Calculated properties

crystal & space group & system & theory & remark & result \\
\hline
hexagonal Li$_{3}$P & P6$_{3}$/mmc, hexagonal & P-site S (SP), 1 in 6 & GGA-PBE & doubtful: the moment doesn't fit the electron count, so bands are partly filled on this k-mesh & total magnetization of the cell 0.851 μ_B; maximum site-projected spin moment 0.006 μ_B \\
orthorhombic TiAl$_{2}$ & Cmcm, orthorhombic & (001) facet, 9.4 Å film & GGA-PBEsol & - & average DOS within approximately ±0.2 eV of the Fermi level 0.807 states/eV per atom \\